Computed values

Q: What does rev-vdW-DF2 give for CH3C(CH2)OH adsorbed on Rh(111) (remark: this method missed its lab check on binding energies)?
A: The harmonic ΔG_ads at 200 °C, 10 Pa is -0.01 eV, the harmonic ΔG_ads at 300 °C, 10 Pa is 0.27 eV and the harmonic ΔG_ads at 400 °C, 10 Pa is 0.55 eV.